First-principles data

| compound | space group | theory | computed band gap [eV] |
|---|---|---|---|
| Fe2ReSi3 | No. 65 | hybrid DFT (HSE06) | 0.00 |